Computed values

formula & system & method & remark & ΔE per adsorbed HF with respect to the clean film (negative when adsorption is favored) [eV] \\
\hline
a free-standing (110) film of 6 cation layers cut from tetragonal (P42/nmc) ZrO2 & indexed on a 3.6 × 3.6 × 5.2 Å cell, with 2 HF taken up on each face per 26 Å² cell & r²SCAN on r²SCAN+rVV10 geometries & not checked against measurements; the bare film is only metastable; it may have no barrier to the lower form; only metastable & -2.441 \\